Simulation summary

## SiClN(C(CH3)(NCH(CH3)2))(CH(CH3)2) adsorbed on Ni/Si-terminated NiSi(010) (axes b < a < c)
RPBE//rev-vdW-DF2 results
remark: the same calculation in rev-vdW-DF2 missed its lab check; may include a sideways shift of the top layer, which this method favours
E_f vs. CH4(g), NH3(g), SiH4(g), HCl(g) and H2(g): 7.43 eV

## 4H-carborundum [P6_3mc, hexagonal], C_Si-P_Si pair, Si(k) and Si(k) sites, total magnetization 1 μ_B (q = 0) and 0 μ_B (q = -1)
DD-r²SCAN results
remark: one charge is never the lowest (negative U); such barriers missed their lab check, and real ones can be far lower
classical activation energy for electron capture at charge 0, from the CC diagram: 0.04 eV
Eb (Marcus), electron capture, q = 0: 0.05 eV
Marcus activation energy for hole capture by the defect in charge state -1: 1.98 eV

## wurtzite ZnO [P63mc], Ag on Zn's site next to interstitial H, charge +1, spin 1/2, about Cs symmetry, nucleus: H with 1 O at 0.97 Å and 1 Ag at 2.05 Å, part of the defect, 2.05 Å from the atom with the most spin
DD-PBE0 on HSE06 geometries results
remark: sensitive to the k-mesh
isotropic hyperfine constant a of the ¹H nucleus: 0.96 MHz
axial component b of the ¹H hyperfine tensor (with A∥ = a + 2b): 2.75 MHz
spin-up minus spin-down electron count in the atom's Voronoi cell: -0.009 electrons

## Ge dangling bond (backed by two Si and one Ge) with added OH near the interface of SiO2 on relaxed Si0.25Ge0.75(001), in the Si0.25Ge0.75, 1.4 Å away from interface 1
HSE06 hybrid DFT results
remark: one site in one model; the site was built around H, so may be tight; a lower structure may be missing; its depth differs with its charge; not checked against measurements
EB vs. free OH radical, positive if bound, constant charge 0: 3.48 eV
Eb(OH) relative to the isolated OH radical, Eb > 0 if bound, EF = EV of Si0.25Ge0.75: 3.48 eV
OH-radical binding energy, positive if bound, Fermi level at the gap center of Si0.25Ge0.75: 3.48 eV
E_bind (> 0 for bound) with respect to free OH•, EF at CBM(Si0.25Ge0.75): 3.16 eV